Formula, Symmetry, Case, Method, Result
La3Rh2PtSn3, P-62m, "(10-10) surface, t_film = 19.4 Å", r2SCAN, surface energy 1.09 J/m²
Cd2Hg4Se3Te3, Cm, -, HSE12s, computed widest gap in the density of states around EF 0.388 eV; computed highest occupied to lowest unoccupied eigenvalue gap 0.388 eV
InAl3P4, P-4m2, "neutral In vacancy defect, 64-atom simulation cell", r²SCAN+D3(BJ)-ATM, computed widest gap in the density of states around EF 1.315 eV; computed highest occupied to lowest unoccupied eigenvalue gap 0.000 eV
MoIr2, -, "(001) slab, thickness ≈ 11 Å, indexed as {0001} in the underlying hexagonal cell, Rh substituted for the outermost Ir", HSE06, average DOS within approximately ±0.2 eV of the Fermi level 0.727 states/eV per atom